First-principles data

transition-state theory with Eckart tunneling on PBE0-D3(BJ)//ωB97X-D3(BJ) run on the gas-phase protolysis BBr3 + CH3CH2OH → BBr2OCH2CH3 + HBr (remark: the same calculation in ωB97M-V missed its lab check on rates) finished: log10 of the rate constant in cm³ molecule⁻¹ s⁻¹ (100 °C, high-pressure limit) = -14.6, log10 of the rate constant in cm³ molecule⁻¹ s⁻¹ (200 °C, high-pressure limit) = -14.6, log10 of the rate constant in cm³ molecule⁻¹ s⁻¹ (300 °C, high-pressure limit) = -14.6, log10 of the rate constant in cm³ molecule⁻¹ s⁻¹ (400 °C, high-pressure limit) = -14.6
r2SCAN+rVV10 run on x = 1.5 composition of a-SiOₓ modeled by Si44O66, reaction Si-O + H2 → Si-H + H-O of one molecule with one Si-O bond, single representative bond, d(Si–O) = 1.63 Å, ∠Si–O–Si = 146°, attacked Si bonded to 3 O + 1 Si, leaving O to 2 Si (remark: this method missed its lab check on reaction energies; the glass is a bond-switching model) finished: reaction energy (from the free gas and the empty glass, negative if favourable) = 1.66 eV
DFT (r2SCAN) run on Au (Fm-3m), in tension along [100], other stresses relaxed (remark: past the first instability in r2SCAN) finished: strain energy (at 7.5% tensile strain) = 12.1 meV/atom
PBEsol ΔSCF on r2SCAN geometries run on w-aluminum nitride, complex of H in an interstitial position and a Li-for-Al substitution, charge -1, atom: Li with 1 H at 1.76 Å, 4 N at 1.92 to 2.36 Å and 3 Al at 2.56 to 2.57 Å, part of the defect (remark: such values missed their lab check, which had only other elements) finished: core-level Li 1s binding-energy shift (relative to Li on Al's site at charge -2) = 0.88 eV
DFT (r2SCAN) run on amorphous indium gallium zinc oxide with an atomic ratio of In:Ga:Zn = 10:1:1, In atom (bonded to 6 O; 3.88 Å from the defect) at interstitial H (charge -1; as H on metal; nearest metals In at 1.7 Å, In at 2.0 Å, In at 3.1 Å, In at 3.5 Å and Ga at 3.7 Å) (remark: such values missed their lab check, which had only other elements; a learned potential made the glass; usually not the lowest form at this charge) finished: quadrupole coupling C_Q of ¹¹⁵In = 178 MHz, field-gradient asymmetry η = 0.62
PBE0-D3(BJ)/SMD//B3LYP-D4 run on aqueous reaction H5FO9Si6 (SMILES F[Si]12O[SiH]3O[SiH]4O[SiH](O3)O[SiH](O[SiH](O4)O1)O2) + H2O → H7FO10Si6 (SMILES O[SiH]1O[SiH]2O[SiH](O1)O[SiH]1O[SiH](O2)O[Si](O)(F)O1), solutes in molecular (undissociated) form, 1 M in pure water, implicit solvation only (remark: checked against only a few measurements) finished: Gibbs energy of reaction at 25 °C = 5.7 kJ/mol
r2SCAN-D4/SMD//B3LYP-D4 run on solution-phase reaction HOCl + SiH(SiH3)2(OSiH3) → HCl + SiH(SiH3)(OSiH3)2 (solvent: water), solutes in molecular (undissociated) form, 1 M in pure water, implicit solvation only (remark: checked against only a few measurements) finished: Gibbs energy of reaction at 25 °C = -433.5 kJ/mol
PBEsol on HSE06 geometries run on alpha-aluminium oxide, Nb-for-Al substitution, charge +1, spin 1/2, about C1 symmetry, nucleus: Nb with 6 O at 1.90 to 2.09 Å, part of the defect and with the most spin (remark: transition-metal guests' couplings missed their lab check; the orbital term is left out, and may be large) finished: axial ⁹³Nb hyperfine coupling b (A∥ = a + 2b) = -109 MHz
harmonic transition-state theory on r2SCAN+rVV10//rev-vdW-DF2 run on the reaction SiF3CH3* → SiF2CH3* + F* on Pt(111) (remark: the same calculation in rev-vdW-DF2 missed its lab check on barriers) finished: log10 of the forward rate constant in s⁻¹ (200 °C) = 0.2, log10 of the forward rate constant in s⁻¹ (300 °C) = 2.3, log10 of the forward rate constant in s⁻¹ (400 °C) = 3.7, log10 of the backward rate constant in s⁻¹ (300 °C, per site at unit coverages) = 11.3, log10 of the reaction probability per collision from the gas (300 °C) = -9.6
DFT (LDA) run on polar orthorhombic (Pca21) ZrO2 with In on 6.25% of the cation sites and compensating vacancies on 1.56% of the O sites, (111) film at 0% biaxial strain, one quasi-random Zr30In2O63 cell, uniform polarization reversal with oxygen crossing the cation planes, through Pbcm (remark: not checked against measurements) finished: switching barrier = 152.1 meV per formula unit, energy of the reversed state relative to the start, with the dopants left in place = 12.0 meV per formula unit, spontaneous polarization (half the charge switched along c) = 67.2 μC/cm²
r2SCAN+rVV10 run on OH on OCH3-functionalized α-cristobalite SiO2(101) (4.9 OCH3 per nm²), coverage 0.61 per nm², reacted: OH2 (with H from the surface, unbound) (remark: not checked against measurements; other products may be lower) finished: reactive adsorption energy from the gas (negative if exothermic) = -1.37 eV
LC-ωPBE-D3(BJ)/SMD//B3LYP-D4 run on aqueous reaction H3PO4 + C6H10O3Si2 (SMILES O[Si](O)(O[SiH3])c1ccccc1) → C6H9O6PSi (SMILES O=P(O)(O)O[Si](O)(O)c1ccccc1) + SiH3(OH), solutes in molecular (undissociated) form, 1 M in pure water, implicit solvation only (remark: checked against only a few measurements) finished: Gibbs energy of reaction at 25 °C = 7.0 kJ/mol
DFT (r2SCAN) run on Ta (tantalum metal) (P4_2/mnm, No. 136), He in an interstitial position, a further low-energy defect structure, 4 Ta adjacent to the He atom, which lies 1.83 Å from the closest ideal Ta site finished: Bader charge of He = -0.20 e, Bader volume of He = 4.3 Å³
PBEsol on r2SCAN geometries run on Pt on Ta's site in amorphous TaC, mean over sites (remark: not checked against measurements; a learned potential made the glass; other atoms move most in some hops; some hops don't start from their lowest state; sites were chosen for an easy hop of the host's atom) finished: barrier to hop into a neighbouring Ta vacancy = 0.49 eV
TASK on r2SCAN geometries run on Zn-substituted GaSb (F-43m, 3.12% Zn occupancy on the Ga site, 5.5×10²⁰ cm⁻³), periodic impurity array (q = 0), undoped r2SCAN+rVV10 latt. params., w/o SOC (remark: the same calculation in HSE06 missed its lab check) finished: rise of the absorption edge = 0.502 eV, optical effective mass of the holes = 0.308 m_e, unscreened plasma energy = 1.57 eV
r2SCAN ΔSCF run on amorphous InGaZnO4 quenched at 270 K/ps, metal atom (of those within 4 Å) whose 1s level changes most at an O vacancy (charge +2) (remark: not checked against measurements; a learned potential made the glass; without the cell's charged background, about 0.2 eV higher per unit of positive charge; some sites aren't minima in HSE06; some sites include a lasting rearrangement of the glass) finished: core-level In 3d binding-energy shift (relative to its element's mean in the defect-free film, mean over 14 sites where that is In) = 0.42 eV, core-level In 3d binding-energy shift (relative to its element's mean in the defect-free film, lowest of 14 sites where that is In) = 0.02 eV, core-level In 3d binding-energy shift (relative to its element's mean in the defect-free film, highest of 14 sites where that is In) = 0.85 eV, core-level In 3d binding-energy shift (relative to its element's mean in the defect-free film, mean over the 8 sites where it's bonded to 5 O) = 0.31 eV
HSE06 on r2SCAN geometries run on interstitial W impurity in hydrogenated silicon nitride dielectric (amorphous SiN:H, [H] = 20 at.%), in charge state +2, EF = (E_VBM + E_CBM)/2, averaged over the most favourable site per cell (remark: not checked against measurements; the glass is a bond-switching model; the glass settled further in some cells) finished: solution energy (against a free W atom) = -3.52 eV
hybrid DFT (HSE06) run on monoclinic zirconium oxide, C-for-O substitution, O site type: 4 × Zr at mean 2.21 Å, spin polarization 0 μB at q = 0 and 1 μB at q = -1, metastable minimum used for q = 0 (remark: one charge is never the lowest (negative U); a lower electronic state was found; from an extrapolated curve; such values missed their lab check) finished: relaxation energy (charge -1, from the geometry of charge 0) = 3.90 eV
r2SCAN+rVV10 on rev-vdW-DF2 geometries run on (111) face of bare aluminum, ordered monolayer of the thiol C12H26S (R-SH → RS* + ½ H2, R = dodecyl), surface density 3.63 molecules per nm², 1 in each cell (remark: not checked against measurements) finished: work function of the uncoated surface = 4.17 eV
harmonic transition-state theory on rev-vdW-DF2 run on bond scission SiH3Cl* → SiH2Cl* + H* on Ru/Si-terminated CsCl-structure RuSi(110) bearing 3.1 coadsorbed PF3 per nm², surface cell area 0.97 nm² (remark: this method missed its lab check on clean surfaces' barriers) finished: log10 of the backward rate constant in s⁻¹ (300 °C, per site at unit coverages) = 9.5, log10 of the reaction probability per collision from the gas (300 °C, if the layer doesn't block it) = 0.0
ωB97X-D3(BJ) run on the reactant complex of the gas-phase protolysis Al(CH3CH(CH3)O)(CH3)2 + CH3CH2OH → Al(CH3CH2O)(CH3)2 + CH3CH(CH3)OH, singlet finished: entropy at 298 K and 1 bar relative to the separated reactants = -184.1 J/(mol K), total Hirshfeld charge on the first reactant's atoms = -0.28 e
HISS run on bixbyite indium sesquioxide, complex of an O vacancy and a N-for-O substitution, spin-polarized, total moment 0 μB at charge state +3 and 1 μB at charge state +2, not the lowest-energy structure but a metastable one at charge state +2 (remark: one charge is never the lowest (negative U); the pair isn't bound at some charges; such values missed their lab check) finished: relaxation energy (charge +3, from the geometry of charge +2) = 0.75 eV, Huang Rhys factor (charge +3, from the geometry of charge +2) = 25, effective phonon energy (charge +3, along the +3/+2 configuration coordinate) = 24 meV, effective phonon energy (charge +2, along the +3/+2 configuration coordinate) = 19 meV
PBEsol on HSE06 geometries run on m-hafnium dioxide, complex of a Ta-for-Hf substitution and an Al-for-Hf substitution, charge +1, spin 1/2, about C1 symmetry, nucleus: O with 3 Hf at 2.03 to 2.16 Å, 2.94 Å from the atom with the most spin (remark: a lower, rearranged state exists) finished: isotropic ¹⁷O hyperfine coupling a = -2.24 MHz, axial ¹⁷O hyperfine coupling b (A∥ = a + 2b) = -6.18 MHz, quadrupole coupling eQVzz/h of ¹⁷O = -0.90 MHz, net spin on the atom (in its Voronoi cell) = 0.038 electrons
harmonic transition-state theory on RPBE//rev-vdW-DF2 run on reaction Ir(cod)(Cp)* → Ir(cod)* + (Cp)* on Ir(111) precovered with 1.2 (Cp) per nm², 1.61 nm² cell, cod: 1,5-cyclooctadiene (remark: DFT didn't follow the whole path; may be too fast, as any rise to the separated fragments isn't counted; the reactant is unbound in this method, so this means little) finished: log10 of the forward rate constant in s⁻¹ (200 °C) = -1.8, log10 of the forward rate constant in s⁻¹ (300 °C) = 0.7, log10 of the forward rate constant in s⁻¹ (400 °C) = 2.5